We ran HSE06 ΔSCF on r2SCAN+rVV10 geometries on an O atom (bonded to Ru) of intact adsorbed RuO4 on bare amorphous InGaZnO4 (coverage 0.86 per nm²) (remark: not checked against measurements; one small patch, and a learned potential made the glass; less sure, as electrons probably drifted into a level that the hole pulls down) and found that its O 1s XPS chemical shift referenced to the O atom bonded to Ru in the free RuO4 molecule is -1.80 eV.